Computed values

crystal & space group & theory & remark & computed least direct gap [eV] \\
\hline
Zn2CO4 & Pnma & DFT-HSE06 & - & 5.03 \\
Pb$_6$I$_3$Br$_{11}$ & C2/m & DFT-HSE06 & - & 2.46 \\
ScTbCl$_6$ & P4$_2$nm & r2SCAN+rVV10 & 4f levels left out & 3.98 \\
ZrNF & P21/c & DFT-HSE06 & - & 3.77 \\